Calculations on 6.25 cat% Sr-doped polar orthorhombic ZrO2 (Pca21) with charge-compensating vacancies on 3.12% of the oxygen sites and dopants sequentially filling neighboring cation layers perpendicular to the c axis (no applied stress, Zr30Sr2O62 model cell, single-domain crystal, axis convention: 1 the longest axis, 3 parallel to P on the fluorite-referenced branch) with PBEsol (remark: not checked against measurements) yield a piezoelectric tensor component d31 of 1.9 pm/V, a piezoelectric tensor component d32 of -7.6 pm/V, a piezoelectric tensor component d15 of -1.1 pm/V and a piezoelectric tensor component d24 of 10.2 pm/V.
With PBEsol, we obtain for wurtzite-type Al0.75Sc0.25N substituted with beryllium on 12.5% of the cation sites and compensating nitrogen vacancies on 4.17% of the nitrogen sites (cell and ions relaxed to zero stress, one Al30Sc12Be6N46 SQS cell, single ferroelectric domain) (remark: the same calculation in r2SCAN+rVV10 missed its lab check) a piezoelectric tensor component d31 of -8.8 pm/V and a piezoelectric tensor component d15 of -1.9 pm/V.
Calculations on La–Y co-doped polar o-phase ZrO2 (Pca2_1) with La on 6.25% and Y on 6.25% of cation sites, compensated by vacancies on 3.12% of O sites (fully relaxed, one Zr28La2Y2O62 special quasirandom structure (SQS), single-domain, x_1 along the long axis and x_3 along P, with P referenced to fluorite) with r²SCAN+rVV10 (remark: not checked against measurements; the polar phase is strongly distorted) yield a piezoelectric tensor component d31 of 13.0 pm/V, a piezoelectric tensor component d32 of -8.4 pm/V, a piezoelectric tensor component d15 of 5.7 pm/V and a piezoelectric tensor component d24 of 25.1 pm/V.
Calculations on wurtzite ZnO with Be on 50% of the cation sites (stress-free, one quasi-random Zn24Be24O48 cell, single domain) with r²SCAN+rVV10 (remark: this method missed its lab check) yield a piezoelectric tensor component d31 of -2.6 pm/V and a piezoelectric tensor component d15 of -4.4 pm/V.
Calculations on polar orthorhombic (Pca21) Hf0.5Zr0.5O2 with La on 18.8% of the cation sites and compensating vacancies on 4.69% of the O sites (stress-free, one quasi-random Hf13Zr13La6O61 cell, single domain, axis 1 the long one and 3 along the polarization as counted from fluorite) with r2SCAN (remark: not checked against measurements; the polar phase is strongly distorted) yield a piezoelectric tensor component d31 of -3.8 pm/V, a piezoelectric tensor component d32 of -0.7 pm/V, a piezoelectric tensor component d15 of -0.1 pm/V and a piezoelectric tensor component d24 of 8.6 pm/V.
Calculations on polar orthorhombic (Pca21) ZrO2 with Ga on 6.25% of the cation sites, Sc on 6.25% of the cation sites and compensating vacancies on 3.12% of the O sites (stress-free, one quasi-random Zr28Ga2Sc2O62 cell, single domain, axis 1 the long one and 3 along the polarization as counted from fluorite) with HSE06 (remark: not checked against measurements; the polar phase is strongly distorted; uncertain, as one strain is very soft) yield a piezoelectric tensor component d31 of 4.9 pm/V, a piezoelectric tensor component d32 of -5.5 pm/V, a piezoelectric tensor component d15 of -3.3 pm/V and a piezoelectric tensor component d24 of 20.8 pm/V.
Calculations on Gd–Ce co-doped polar o-phase Hf0.5Zr0.5O2 (Pca2_1) with Gd on 12.5% and Ce on 6.25% of cation sites, compensated by vacancies on 3.12% of O sites (fully relaxed, one Hf13Zr13Gd4Ce2O62 special quasirandom structure (SQS), single-domain, x_1 along the long axis and x_3 along P, with P referenced to fluorite) with r2SCAN (remark: not checked against measurements; the polar phase is strongly distorted; a more distorted form of the stress-free polar phase is lower) yield a piezoelectric tensor component d31 of 6.7 pm/V, a piezoelectric tensor component d32 of -1.9 pm/V, a piezoelectric tensor component d15 of 1.6 pm/V and a piezoelectric tensor component d24 of 16.6 pm/V.
Calculations on wurtzite ZnS containing 16.7 at.% calcium relative to total cations (cell and ions relaxed to zero stress, one Zn40Ca8S48 SQS cell, single ferroelectric domain) with r²SCAN+rVV10 (remark: not checked against measurements; uncertain, as one strain is very soft) yield a piezoelectric tensor component d31 of -8.2 pm/V and a piezoelectric tensor component d15 of -8.2 pm/V.
With PBEsol, we obtain for wurtzite Al0.67Sc0.33N carrying Be on the cation sublattice at 8.33% site occupancy and O on the anion sublattice at 8.33% site occupancy (cell and ions relaxed to zero stress, one Al28Sc16Be4N44O4 SQS cell, single ferroelectric domain) (remark: the same calculation in r2SCAN+rVV10 missed its lab check; uncertain, as one strain is very soft) a piezoelectric tensor component d31 of -9.8 pm/V and a piezoelectric tensor component d15 of -1.8 pm/V.
Calculations on Ca/Hf co-substituted wurtzite Al0.67Sc0.33N with cation-site fractions of 8.33% Ca and 8.33% Hf (cell and ions relaxed to zero stress, one Al24Sc16Hf4Ca4N48 SQS cell, single ferroelectric domain) with r²SCAN+rVV10 (remark: this method missed its lab check; uncertain, as one strain is very soft) yield a piezoelectric tensor component d31 of -19.8 pm/V and a piezoelectric tensor component d15 of -2.0 pm/V.
Calculations on Hf0.5Zr0.5O2 (polar orthorhombic, No. 29) doped with La and P on 6.25% and 6.25% of the cation sites respectively (fully relaxed, one Hf14Zr14La2P2O64 special quasirandom structure (SQS), single-domain, x_1 along the long axis and x_3 along P, with P referenced to fluorite) with HSE06 (remark: not checked against measurements; the polar phase is strongly distorted; a more distorted form of the stress-free polar phase is lower; uncertain, as one strain is very soft) yield a piezoelectric tensor component d31 of 120.3 pm/V, a piezoelectric tensor component d32 of -128.7 pm/V, a piezoelectric tensor component d15 of -9.4 pm/V and a piezoelectric tensor component d24 of 10.7 pm/V.
Calculations on the polar o-phase of Hf0.5Zr0.5O2 (Pca2_1) with Ge substituting 6.25% of the cations and 3.12% of the O sites left vacant without charge compensation (fully relaxed, one Hf15Zr15Ge2O62 special quasirandom structure (SQS), single-domain, x_1 along the long axis and x_3 along P, with P referenced to fluorite) with r2SCAN (remark: not checked against measurements) yield a piezoelectric tensor component d31 of -4.7 pm/V, a piezoelectric tensor component d32 of -2.8 pm/V, a piezoelectric tensor component d15 of -5.7 pm/V and a piezoelectric tensor component d24 of 7.1 pm/V.
With HSE06, we obtain for ZrO2:Yb (Pca2₁, 18.8% cation-site substitution, 4.69% of O sites vacant for charge balance) (fully relaxed, one Zr26Yb6O61 special quasirandom structure (SQS), single-domain, x_1 along the long axis and x_3 along P, with P referenced to fluorite) (remark: not checked against measurements; the polar phase is strongly distorted) a piezoelectric tensor component d31 of 2.2 pm/V, a piezoelectric tensor component d32 of -3.2 pm/V, a piezoelectric tensor component d15 of 2.5 pm/V and a piezoelectric tensor component d24 of 7.8 pm/V.
With LDA, we obtain for the polar o-phase of ZrO2 (Pca2_1) with Ge substituting 6.25% of the cations and 3.12% of the O sites left vacant without charge compensation (fully relaxed, one Zr30Ge2O62 special quasirandom structure (SQS), single-domain, x_1 along the long axis and x_3 along P, with P referenced to fluorite) (remark: not checked against measurements) a piezoelectric tensor component d31 of -5.1 pm/V, a piezoelectric tensor component d32 of -5.5 pm/V, a piezoelectric tensor component d15 of -12.2 pm/V and a piezoelectric tensor component d24 of 7.9 pm/V.
Calculations on wurtzite ZnO with Sc on 4.17% of the cation sites and compensating vacancies on 2.08% of the cation sites (stress-free, one quasi-random Zn45Sc2O48 cell, single domain) with r2SCAN (remark: the same calculation in r2SCAN+rVV10 missed its lab check) yield a piezoelectric tensor component d31 of -10.6 pm/V and a piezoelectric tensor component d15 of -12.5 pm/V.
Calculations on Sc-doped wurtzite AlN with Sc on 50% of cation sites, confined to alternate (0001) planes (variable-cell relaxation to zero stress, Al24Sc24N48 supercell, single-domain state) with LDA yield a piezoelectric tensor component d31 of -15.4 pm/V and a piezoelectric tensor component d15 of -3.9 pm/V.
Calculations on Y–Ge co-doped polar o-phase ZrO2 (Pca2_1) with Y on 12.5% and Ge on 6.25% of cation sites, compensated by vacancies on 3.12% of O sites (fully relaxed, one Zr26Y4Ge2O62 special quasirandom structure (SQS), single-domain, x_1 along the long axis and x_3 along P, with P referenced to fluorite) with PBEsol (remark: not checked against measurements) yield a piezoelectric tensor component d31 of 7.5 pm/V, a piezoelectric tensor component d32 of -3.5 pm/V, a piezoelectric tensor component d15 of 3.2 pm/V and a piezoelectric tensor component d24 of 19.6 pm/V.
Calculations on ZrO2:La (Pca2₁, 12.5% cation-site substitution, 3.12% of O sites vacant for charge balance) (fully relaxed, one Zr28La4O62 special quasirandom structure (SQS), single-domain, x_1 along the long axis and x_3 along P, with P referenced to fluorite) with r²SCAN+rVV10 (remark: not checked against measurements; the polar phase is strongly distorted) yield a piezoelectric tensor component d31 of 0.3 pm/V, a piezoelectric tensor component d32 of -1.7 pm/V, a piezoelectric tensor component d15 of 2.5 pm/V and a piezoelectric tensor component d24 of 10.5 pm/V.
With r²SCAN+rVV10, we obtain for Ca/Ta co-substituted wurtzite AlN with cation-site fractions of 33.3% Ca and 16.7% Ta (cell and ions relaxed to zero stress, one Al24Ca16Ta8N48 SQS cell, single ferroelectric domain) (remark: this method missed its lab check; uncertain, as one strain is very soft) a piezoelectric tensor component d31 of -10.2 pm/V and a piezoelectric tensor component d15 of -3.7 pm/V.
With LDA, we obtain for polar orthorhombic (Pca21) Hf0.5Zr0.5O2 with Sb on 12.5% of the cation sites and compensating vacancies on 3.12% of the O sites (stress-free, one quasi-random Hf14Zr14Sb4O62 cell, single domain, axis 1 the long one and 3 along the polarization as counted from fluorite) (remark: not checked against measurements; uncertain, as one strain is very soft) a piezoelectric tensor component d31 of -2.2 pm/V, a piezoelectric tensor component d32 of -2.5 pm/V, a piezoelectric tensor component d15 of -5.6 pm/V and a piezoelectric tensor component d24 of 9.6 pm/V.
With r²SCAN+rVV10, we obtain for Hf0.5Zr0.5O2:Y (Pca2₁, 18.8% cation-site substitution, 4.69% of O sites vacant for charge balance) (fully relaxed, one Hf13Zr13Y6O61 special quasirandom structure (SQS), single-domain, x_1 along the long axis and x_3 along P, with P referenced to fluorite) (remark: not checked against measurements; the polar phase is strongly distorted; a more distorted form of the stress-free polar phase is lower) a piezoelectric tensor component d31 of 1.6 pm/V, a piezoelectric tensor component d32 of -2.1 pm/V, a piezoelectric tensor component d15 of 1.7 pm/V and a piezoelectric tensor component d24 of 9.9 pm/V.
With LDA, we obtain for wurtzite GaN with B on 20.8% of the cation sites (stress-free, one quasi-random Ga38B10N48 cell, single domain) (remark: the same calculation in r2SCAN+rVV10 missed its lab check) a piezoelectric tensor component d31 of -0.4 pm/V and a piezoelectric tensor component d15 of -2.6 pm/V.
Calculations on wurtzite Al0.75Sc0.25N with Ti on 12.5% of the cation sites and compensating vacancies on 4.17% of the cation sites (stress-free, one quasi-random Al28Sc12Ti6N48 cell, single domain) with r2SCAN (remark: the same calculation in r2SCAN+rVV10 missed its lab check; uncertain, as one strain is very soft) yield a piezoelectric tensor component d31 of -14.1 pm/V and a piezoelectric tensor component d15 of -1.3 pm/V.
With r²SCAN+rVV10, we obtain for ZrO2 (polar orthorhombic, No. 29) doped with Ga and Ta on 12.5% and 12.5% of the cation sites respectively (fully relaxed, one Zr24Ga4Ta4O64 special quasirandom structure (SQS), single-domain, x_1 along the long axis and x_3 along P, with P referenced to fluorite) (remark: not checked against measurements; linear only in small strains) a piezoelectric tensor component d31 of -37.9 pm/V, a piezoelectric tensor component d32 of -15.7 pm/V, a piezoelectric tensor component d15 of -10.6 pm/V and a piezoelectric tensor component d24 of 6.5 pm/V.